Q: What does LDA give for a sheet of TiMoSe4 (space group Pmma) (1 layer)?
A: The electron work function is 5.8 eV.

Q: What does WC give for the AgLi2Sn2(001) surface (space group I4_1/amd) (slab thickness = 14.9 Å)?
A: The electron work function is 3.9 eV.

Task: estimate the r²SCAN result for a (100) slab of titanium monoaluminide (TiAl) (space group P4/nmm) (slab thickness = 5.6 Å).
Answer: electron work function 3.6 eV

Q: What does PBEsol give for a thin film exposing the (110) face of Ga2NbSc (thickness ≈ 8 Å)?
A: The electron work function is 3.8 eV.

Task: estimate the PBE result for the (110) surface of NiFe (space group P4/mmm) (3.4 Å film).
Answer: electron work function 4.3 eV

Task: estimate the PBEsol result for the (10-10) surface of WN (space group P63mc) (7.5 Å film).
Answer: electron work function 4.4 eV
In experiments on WN (phase not stated), the work function is 5 eV (capacitor top electrode material).

Q: What does PBEsol give for the Hf2Ni3Si4(110) surface (space group Cmce) (slab thickness = 9.6 Å)?
A: The electron work function is 4.5 eV.

Q: What does PBE give for the rhombohedral elemental bismuth(0001) surface (space group R-3m) (slab thickness = 19.2 Å)?
A: The electron work function is 3.9 eV.
In experiments on Bi (α-As type, R-3m), the work function is 4.3 eV.

Task: estimate the PBEsol result for the CoCuGeSi(010) surface (space group Pmc2_1) (slab thickness = 17.2 Å).
Answer: electron work function 4.1 eV

Q: What does PBEsol give for a (11-20) film of AuAg (about 7 Å thick)?
A: The electron work function is 4.8 eV.

Task: estimate the PBE result for the Al2CuMg(001) surface (space group Cmcm) (slab thickness = 10.6 Å).
Answer: electron work function 4.2 eV

Q: What does LDA give for Cd_Ga (site 3 of 6) in a sheet of Ga6S5Se (on 1 of 18 sublattice sites) (remark: doubtful)?
A: The electron work function is 6.0 eV.

Q: What does PBEsol give for the (001) surface of SrCuO2 (space group Cmcm) (6.0 Å film)?
A: The electron work function is 3.5 eV.

Task: estimate the PBEsol result for the (10-10) surface of NiAs-type BiNi (space group P63/mmc) (7.1 Å film).
Answer: electron work function 4.3 eV

Q: What does optB86b-vdW give for the (001) surface of TaW2 (space group Fmmm) (20.4 Å film)?
A: The electron work function is 5.0 eV.

Q: What does PBEsol give for a (10-10) slab of zirconium(III) nitride (ZrN) (space group P6_3/mmc) (slab thickness = 11.1 Å)?
A: The electron work function is 4.0 eV.
In experiments on ZrN (Fm-3m), the work function is 3.9 eV.

Q: What does PBEsol give for a (11-20) film of HfAl (about 8 Å thick, with Lu for the outermost Al)?
A: The electron work function is 3.2 eV.

Q: What does LDA give for a 2D form of CdI2-type iron dibromide (2 layers thick)?
A: The electron work function is 5.1 eV.

Task: estimate the r²SCAN result for the hcp iridium(10-10) surface (slab thickness = 11.8 Å).
Answer: electron work function 5.5 eV
Experimentally, Ir (Fm-3m) has a work function of 5.67 eV (one particular crystal face).

Task: estimate the r²SCAN result for the NbSe3Ta(010) surface (space group P2_1/m) (slab thickness = 6.9 Å).
Answer: electron work function 4.9 eV

Task: estimate the r²SCAN result for the Ag2In(11-20) surface (space group R3m) (slab thickness = 7.6 Å).
Answer: electron work function 4.1 eV

Q: What does LDA give for a 2D form of Pt3Se4Te2 (space group P3m1) (1 monolayer) (remark: doubtful)?
A: The electron work function is 5.0 eV.

Task: estimate the r²SCAN result for a thin film exposing the (110) face of ruthenium monoaluminide (RuAl) (roughly 12 Å in thickness, outermost Al sites occupied by Zr).
Answer: electron work function 4.5 eV

Q: What does PBE give for the NbO4V(100) surface (space group I-4m2) (slab thickness = 7.8 Å)?
A: The electron work function is 4.5 eV.